DFT results

Calculations on cubic perovskite CdTiO3 (Pm-3m) with LDA (remark: doubtful: it includes the strain energy of another functional's geometry) yield an energy relative to the Pna21 phase of 204.8 meV/atom.